Simulation summary

monoclinic NaTlZnS2 (space group C2/m) was studied in DFT-LDA, where its volume equals 22.3 Å³/atom. Within DFT-LDA, AlBN2 (space group Cm) (+0.5% biaxial strain in the (100) plane) is found to have a calculated band gap of 2.80 eV. Within RS-DDH+SOC, Na2Li2TiO4 (space group C2/m) (on the lattice of Na2Li2HfO4) is found to have a calculated band gap of 5.37 eV. Within r2SCAN meta-GGA, orthorhombic Hf2V2CN2 (space group Imm2) is found to have a volume of 11.7 Å³/atom. Ba3SrBi2O (space group Immm) was studied in DFT (PBEsol), where its bulk modulus equals 38 GPa. orthorhombic TaNiCo2Cu2 (space group Imm2) was studied in MACE-MPA-0 (machine-learned potential), where its transverse speed of sound in a polycrystal equals 2.658 km/s and its elastic Debye temperature equals 385.0 K. Within DFT (PBEsol), orthorhombic In3AsSb2 (space group Imm2) is found to have a lowest optical phonon at the zone centre (negative if imaginary) of 39.24 cm⁻¹, a mean lattice thermal conductivity at 300 K of 10.13 W/(m K) and a mean lattice thermal conductivity at 300 K with a single isotope of each element of 10.16 W/(m K). Within DFT (PBEsol), monoclinic ScYTa2O8 (space group P2) is found to have a shear modulus (Hill average) of 48.41 GPa, a Young's modulus (Hill average) of 129.5 GPa, a Poisson's ratio (Hill average) of 0.338, a longitudinal speed of sound in a polycrystal of 5.248 km/s and a transverse speed of sound in a polycrystal of 2.598 km/s. Within MACE-MPA-0 (machine-learned potential), SrGaScS4 (space group P4/nbm) (remark: without LO-TO splitting) is found to have a highest zone-center phonon of 406 cm-1. trigonal W2TiSiC4 (space group P3m1) (biaxial ε∥ = +2%, (0001) plane) was studied in r2SCAN meta-GGA, where its density of states within about 0.2 eV of the Fermi level equals 0.478 states/eV per atom, its energy relative to the unstrained cell equals 9.660 meV/atom and its mean in-plane stress, positive in tension equals 6.157 GPa. cubic BaPb3F8 (space group Pm-3m) was studied in PBE0-1/3+SOC, where its Poisson's ratio (Hill average) equals 0.340, its longitudinal speed of sound in a polycrystal equals 3.841 km/s, its transverse speed of sound in a polycrystal equals 1.893 km/s and its elastic Debye temperature equals 241.8 K. Within BLYP, LiScNiSi (space group F-43m) (remark: doubtful) is found to have an electron effective mass of 0.92 m_e.